[HSE06 with spin–orbit coupling] Si0.5625Ge0.4375/Ge, pseudomorphic on Ge(001): conduction band discontinuity ΔEc (positive if higher in Ge) = 0.395 eV, valence band discontinuity ΔEv (positive if higher in Si0.5625Ge0.4375) = -0.319 eV, computed band gap Eg of Si0.5625Ge0.4375 = 0.640 eV, computed band gap Eg of Ge = 0.716 eV